DFT results

Compound	System	Functional	Remark	Result
the reaction CH2CCCCH* → CH2CCC* + CH* on Co/Si-terminated CoSi2(110)	-	rev-vdW-DF2	not checked against measurements	reaction energy for separately adsorbed reactants and products 0.23 eV
cyclo[C(CH)CCCHCH(O)](ads) + O(ads) → cyclo[C(CH)CCCCH(O)](ads) + OH(ads) on Ir(100)	-	optB88-vdW//rev-vdW-DF2	not checked against measurements	reaction energy for separately adsorbed reactants and products 0.44 eV
CH₂CCHCHCHCHCC(ads) → CCHCHCHCHCC(ads) + CH₂(ads) on Al/Cu-terminated θ CuAl₂(101)	-	r2SCAN+rVV10//rev-vdW-DF2	not checked against measurements	reaction energy for separately adsorbed reactants and products 0.74 eV
α-AlF3(01-12) at its fivefold site	ligand transfer F* + SiCl(CH3)3 → Cl* + SiF(CH3)3, which hands Cl to a top Al atom (originally bonded to 5 F), 1.92 nm² cell	RPBE//r2SCAN+rVV10	not checked against measurements; the ligand ends on another atom	ΔE from the most strongly bound state found to the isolated products 0.68 eV
HCOOH* → CHOH* + O* on Ru(0001) at an hfac precoverage of 1.3 nm⁻²	1.59 nm² cell, hfac: hexafluoroacetylacetonate	rev-vdW-DF2	not checked against measurements; an adsorbed state may be short-lived	reaction energy for separately adsorbed reactants and products -0.56 eV
the reaction Mo(PF3)2* → Mo(PF3)* + PF3* on Mo/Si-terminated tetragonal MoSi2(110)	-	optB88-vdW//rev-vdW-DF2	this method puts whole depositions too far uphill; a ligand is bound by another atom than usual	reaction energy for separately adsorbed reactants and products -0.21 eV
reaction Sc(MeCp)* + H* → Sc* + MeCpH* on Sc/Si-terminated ScSi(010) (axes c < a < b)	MeCpH: 1-methylcyclopentadiene	rev-vdW-DF2	this method puts whole depositions too far uphill	reaction energy for separately adsorbed reactants and products 1.76 eV
elementary step AlH₃Cl* + RuCl₃* → RuHCl₃* + AlH₂Cl* on Al/Ru-terminated RuAl(110)	-	RPBE//rev-vdW-DF2	this method puts whole depositions too far uphill	reaction energy for separately adsorbed reactants and products -1.34 eV
Ta(110) with its terrace covered by 0.8 Br per nm²	etch step *TaBr4 + *Br → TaBr5(g) (the Ta is an adatom, and takes Br from the terrace), 1.23 nm² cell	r2SCAN+rVV10	not checked against measurements; its electronic state is in doubt	ΔE_rxn with the product adsorbed in its lowest-energy form found 0.74 eV; desorption energy of the gaseous product from its lowest adsorbed form found 6.75 eV
(110)-oriented GaP with a clean surface	etch step (*P)2(*PBr)GaBr → the surface without it + GaBr(g) (GaBr leaving; once the site has reacted with 1 Br2), 1.25 nm² cell	HSE06-D3(BJ)//r2SCAN+rVV10	not checked against measurements; it's only for a move to another site	ΔE to the adsorbed final state, prior to desorption 1.95 eV
Si(111), with one H on each top Si atom	etch step (*Si)2Si(OH)2 + OH(g) → (*Si)Si(OH)3 + *Si• (OH• breaking the Si-Si back bond; once the site has reacted with 1 H2O), 1.15 nm² cell	HSE06-D3(BJ)//r2SCAN+rVV10 with a ωB97M-V cluster correction	not checked against measurements; the path was followed in a higher electronic state	ΔE from the separated reactants to the product -2.87 eV
pristine β-Ga₂O₃(010)	ligand transfer O* + Hacac → O-H* + acac*, which hands acac to a top Ga atom (originally bonded to 3 O), 1.37 nm² cell	HSE06-D3(BJ)//r2SCAN+rVV10	not checked against measurements; the surface is metastable, as it has a lower form	reaction energy from the separated reactants to the product, in the surface's lowest form found -3.82 eV
a-SiBCN (8 at.% H, Si₂₈B₂₄N₅₄C₈H₁₀ supercell)	reaction Si-C + CH3OH → Si-OCH3 + H-C of one molecule with one Si-C bond, mean over 3 typical bonds	r2SCAN+rVV10	this method missed its lab check on reaction energies; the glass is a bond-switching model; this glass's gap and easiest reactions may be those of defects; many such bonds gave no path; at some sites the attacked bond doesn't fully break	energy of the product minus that of the free molecule plus the empty glass 2.82 eV
dissociation step acacH(ad) → acac(ad) + H(ad) on the Rh(100) facet	Hacac: acetylacetone (enol), acac: acetylacetonate	r2SCAN+rVV10//rev-vdW-DF2	not checked against measurements	reaction energy for separately adsorbed reactants and products -0.03 eV
the reaction Hf(NH3)Cp2Cl2* → Hf(HCl)(NH2)Cp2Cl* on Hf/N-terminated HfN(100)	-	r2SCAN+rVV10//rev-vdW-DF2	this method puts whole depositions too far uphill; an adsorbate's ring lies on the surface, and has nearly left its metal	reaction energy for separately adsorbed reactants and products -0.28 eV
the reaction CH3CH(CH3)N* → CH3C(CH3)N* + H* on Al-terminated NiAl(100)	-	RPBE//rev-vdW-DF2	not checked against measurements	reaction energy for separately adsorbed reactants and products -0.45 eV
3C-SiC(001)-2×1, otherwise covered with H	reaction SiHCl(g) → SiHCl* (addition to dangling bonds; the Si atom bridges the two sites) at the two atoms of one dimer (bare Si and bare Si), 1.52 nm² cell	HSE06-D3(BJ)//r2SCAN+rVV10	not checked against measurements	reaction energy at the most stable site found, from separated reactants to product -3.67 eV
reaction Al(Me-amd)I* → AlI* + Me-amd* on Al-terminated Ni2Al3(10-11)	Me-amd: N,N'-dimethylacetamidinate	RPBE//rev-vdW-DF2	this method puts whole depositions too far uphill	reaction energy for separately adsorbed reactants and products -0.58 eV
NiSi(010) surface step CH₂CCHCCH₂(ad) → CH₂CCHCCH(ad) + H(ad) (Ni/Si-terminated, cell edges b < a < c)	-	RPBE//rev-vdW-DF2	not checked against measurements	reaction energy for separately adsorbed reactants and products 0.19 eV
bare r-TiO₂(110) (r = rutile)	ligand transfer O* + MoF6 → O-MoF5* + F*, which hands F to a top Ti atom (originally bonded to 5 O), 1.15 nm² cell	rev-vdW-DF2//r2SCAN+rVV10	not checked against measurements; sensitive to the slab's thickness	ΔE from the separated reactants to the product -1.51 eV; reaction energy from the separated reactants to the product, at the best site found -1.76 eV
step HfBr₄* + SiH₃* → HfBr₃* + SiH₃Br* on the Si-terminated (210) facet of HfSi (axes b < c < a)	-	rev-vdW-DF2	this method puts whole depositions too far uphill	reaction energy for separately adsorbed reactants and products 0.30 eV
otherwise clean Si₀.₅Ge₀.₅(001)-2×1 with its in-plane lattice constant fixed to that of Si (strain −2.0%)	reaction SnH3* → SnH2* + H* (decomposition of an adsorbed fragment; the group's H moves to a surface Si atom that is three or more bonds from its site, and its Sn atom bonds to a surface Si atom that is two bonds from its site) at the two atoms of one dimer (Si-SnH3 and Si-H), 2.36 nm² cell	r2SCAN+rVV10	not checked against measurements; a state with two lone dangling bonds may have a lower, spin-polarized form; one random arrangement of the alloy	net energy change on reaction, ΔE -1.13 eV
fivefold site on the (011̄2) surface of GaF₃	ligand transfer F* + TiCl4 → Cl* + TiFCl3, which hands Cl to a top Ga atom (originally bonded to 5 F), 2.01 nm² cell	r2SCAN+rVV10	not checked against measurements; the ligand ends on another atom	ΔE from the most strongly bound state found to the isolated products 1.72 eV
AlH₃* + CuCl* → AlH₃Cl* + Cu* over Al/Cu-terminated η2-CuAl(001), axes labelled so that b < c < a	-	r2SCAN+rVV10//rev-vdW-DF2	this method puts whole depositions too far uphill	reaction energy for separately adsorbed reactants and products 0.15 eV
the reaction Rh(CO)* → Rh* + CO* on Si-terminated MnP-type RhSi(011) (axes b < a < c) precovered with 2.5 Cl per nm²	1.58 nm² cell	RPBE//rev-vdW-DF2	this method puts whole depositions too far uphill	reaction energy for separately adsorbed reactants and products 0.84 eV
fluorinated rutile GeO₂(110) (5.6 nm⁻² terminal F, 5.6 nm⁻² bridging F)	etch step *GeF + HF(g) → *GeF-F + H (on 1 O) (HF splitting its H-F bond), 1.07 nm² cell	r2SCAN+rVV10	not checked against measurements; other bonds change too; sensitive to the slab's thickness	reaction energy ΔE_r (product relative to isolated reactants) 1.19 eV
amorphous Si₄O₅N₂ network	reaction Si-O + HCl → Si-Cl + H-O of one molecule with one Si-O bond, at one 1.64 Å bond picked as typical, with the attacked Si bonded to 3 O and 1 N, and the leaving O to 2 Si at an angle of 117° to the bond	r2SCAN on r2SCAN+rVV10 geometries	the same calculation in r2SCAN+rVV10 missed its lab check on reaction energies; a learned potential made the glass	energy of the product minus that of the free molecule plus the empty glass 1.54 eV
the reaction SiClI2* → SiI2* + Cl* on Si-terminated Mo5Si3(110)	-	RPBE//rev-vdW-DF2	not checked against measurements	reaction energy for separately adsorbed reactants and products -1.07 eV
the reaction Mo(acac)2* + O* → Mo(CH3C(O)CHC(CH2)O)(acac)* + OH* on Mo(111)	acac: acetylacetonate	optB88-vdW//rev-vdW-DF2	this method puts whole depositions too far uphill	reaction energy for separately adsorbed reactants and products 0.34 eV
amorphous La₂Hf₂O₇ network	reaction La-O + NH3 → La-NH2 + H-O of one molecule with one La-O bond, at one 2.57 Å bond picked as typical, with the attacked La bonded to 6 O, and the leaving O to 4 La at angles of 97°, 98° and 146° to the bond	PBE0-D3(BJ) on r2SCAN+rVV10 geometries	the same calculation in r2SCAN+rVV10 missed its lab check on reaction energies; a learned potential made the glass; other bonds change too; the search is unsure in glasses with a metal; the attacked bond doesn't fully break	energy of the product minus that of the free molecule plus the empty glass 0.70 eV
monoclinic HfO₂(1̄11) bearing 2.3 terminal OH and 2.3 bridging OH per nm² (hydroxylated)	reaction O-H* + O-SiH(NMe2)2* → (O)2SiH(NMe2)* + HNMe2 (later ligand exchange; following O-H* + SiH(NMe2)3 → O-SiH(NMe2)2* + HNMe2; the grafted Si is bonded to one O of the surface), 1.31 nm² cell	HSE06-D3(BJ)//r2SCAN+rVV10	not checked against measurements; other bonds change too	energy of reaction including desorption of the gaseous product 0.64 eV
amorphous Zr2Al2O7	reaction Zr-O + HCl → Zr-Cl + H-O of one molecule with one Zr-O bond, at one 2.32 Å bond picked as typical, with the attacked Zr bonded to 8 O, and the leaving O to 2 Al and 2 Zr at angles of 95°, 97° and 107° to the bond	r2SCAN on r2SCAN+rVV10 geometries	the same calculation in r2SCAN+rVV10 missed its lab check on reaction energies; a learned potential made the glass; other bonds change too; the search is unsure in glasses with a metal; the molecule falls apart with no barrier; the attacked bond doesn't fully break	energy of the product minus that of the free molecule plus the empty glass 2.28 eV